Calculated properties

CdKSb (P4/nmm, tetragonal) by r2SCAN with spin-orbit coupling => signed inversion gap at the r2SCAN level (positive if normal, negative if inverted) 0.26 eV
CsPt2Te3 (R-3m) by r2SCAN with spin-orbit coupling => signed inversion gap at the r2SCAN level (positive if normal, negative if inverted) 0.59 eV
BSeW (R-3m, rhombohedral) by r2SCAN with spin-orbit coupling => signed inversion gap at the r2SCAN level (positive if normal, negative if inverted) 0.75 eV
ordered GaSb0.125As0.875 (P-42m, tetragonal) by r2SCAN with spin-orbit coupling => signed inversion gap at the r2SCAN level (positive if normal, negative if inverted) 0.68 eV